With PBEsol, we obtain for a 2D slab of Al<sub>6</sub>TeSe<sub>3</sub>S<sub>2</sub> an average in-plane Young's modulus of the sheet of 71.09 N/m. Calculations on a 2D slab of WVZr<sub>2</sub>S<sub>8</sub> with MACE-MPA-0 (machine-learned potential) (remark: not the ground state) yield an average in-plane Young's modulus of the sheet of 68.68 N/m and an enthalpy of mixing from the two-dimensional end members ZrVS<sub>4</sub> and ZrWS<sub>4</sub> of the same structure type of -9.789 meV atom⁻¹. With PBE, we obtain for a 2D slab of Hf<sub>3</sub>S<sub>3</sub>Te<sub>2</sub>Se an average in-plane Young's modulus of the sheet of 64.56 N/m. With PET-OMat-S (machine-learned potential), we obtain for a 2D slab of AlBN<sub>2</sub> an average in-plane Young's modulus of the sheet of 145.1 N/m. Calculations on a 2D slab of GaInSeTe with PBEsol yield an average in-plane Young's modulus of the sheet of 50.50 N/m. Calculations on a 2D slab of Hf<sub>3</sub>S<sub>3</sub>TeSe<sub>2</sub> with PBE yield an average in-plane Young's modulus of the sheet of 67.88 N/m. Calculations on a 2D slab of Ga<sub>2</sub>Al<sub>4</sub>Se<sub>3</sub>S<sub>3</sub> with PET-OMat-S (machine-learned potential) yield an average in-plane Young's modulus of the sheet of 68.79 N/m. Calculations on a sheet of Ga6TeS2Se3 with PET-MAD-S 1.6 (machine-learned potential) yield an average in-plane Young's modulus of the sheet of 72.92 N/m. With PET-MAD-S 1.6 (machine-learned potential), we obtain for a 2D slab of GeC an average in-plane Young's modulus of the sheet of 144.0 N/m. With PET-OMat-S (machine-learned potential), we obtain for a sheet of Mo4SeS3Te4 an average in-plane Young's modulus of the sheet of 88.92 N/m. Calculations on a sheet of AlB3N4 with PBEsol yield an average in-plane Young's modulus of the sheet of 183.3 N/m. With PET-MAD-S 1.6 (machine-learned potential), we obtain for a sheet of ZnAlGaP2I2 an average in-plane Young's modulus of the sheet of 25.96 N/m and an enthalpy of mixing from the two-dimensional end members ZnAl<sub>2</sub>P<sub>2</sub>I<sub>2</sub> and ZnGa<sub>2</sub>P<sub>2</sub>I<sub>2</sub> of the same structure type of -2.646 meV atom⁻¹.